Simulation summary

crystal, space group, functional, result
nickel iron chromium sulfide NiFeCr4S8, F-43m, r²SCAN, calculated band gap 0.00 eV
cesium lead fluoride Cs6PbF8, R-3, r²SCAN, distance to the next valence band 0.85 eV
K2GeSi3O9, P63/m, HSE, calculated least direct gap 6.64 eV; calculated band gap with spin-orbit coupling 6.30 eV
palladium silicide Pd5Si3, C2/c, r²SCAN, energy of formation -0.54 eV/atom